substrate-free Hf0.5Zr0.5O2 film 10 cation layers thick, cut parallel to the (-111) plane of the monoclinic P21/c crystal, alternating Hf and Zr planes, bare surfaces by r2SCAN+rVV10 (remark: not checked against measurements) -> surface stress along the 6.73 Å cell edge (tensile positive) 3.75 N/m, surface stress τ transverse to the 6.73 Å unit-cell edge (τ > 0 tensile) 2.27 N/m, absolute value of the shear surface stress τxy with x parallel to the 6.73 Å lattice vector 0.13 N/m